DFT results

With optB88-vdW, we obtain for CaY2Ag2Au (space group I4mm) a D(E) averaged from about 0.4 eV below to about 0.4 eV above E_F of 0.690 states/eV per atom. Calculations on TiAu3In2 (space group P4/mmm) with HSE12s yield a D(E) averaged from about 0.2 eV below to about 0.2 eV above E_F of 0.295 states/eV per atom, a near-E_F spin polarization of 16.50 % and a largest atomic spin magnetic moment of 1.024 Bohr magnetons.